DFT results

## YRh2Al9 (I41/amd)
r²SCAN results
width of hyperbolic range: 0.00 eV
mean interband ε2 from 800 to 2500 nm: 53

## NbAu2Zn (P4/mmm)
r²SCAN results
width of hyperbolic range: 0.00 eV
mean interband ε2 from 800 to 2500 nm: 26

## ZrZnAl2 (P4/mmm)
r²SCAN results
width of hyperbolic range: 0.00 eV
mean interband ε2 from 800 to 2500 nm: 11

## Ni8In2P (P4/mmm)
r²SCAN results
width of hyperbolic range: 0.00 eV
mean interband ε2 from 800 to 2500 nm: 61

## Y3Mg3PdCuAu (P-6)
r²SCAN results
width of hyperbolic range: 0.00 eV
mean interband ε2 from 800 to 2500 nm: 39

## Sc2TiNiCu2Al3 (Amm2)
r²SCAN results
width of hyperbolic range: 0.01 eV
mean interband ε2 from 800 to 2500 nm: 36

## Li6Au5Cd (Immm)
r²SCAN results
width of hyperbolic range: 0.00 eV
mean interband ε2 from 800 to 2500 nm: 27

## In5Te (Cm)
r²SCAN results
width of hyperbolic range: 0.00 eV
mean interband ε2 from 800 to 2500 nm: 63